Simulation summary

crystal, space group, method, V/N [A^3/atom]
Sc2InY2N5, I4mm, PBEsol, 12.8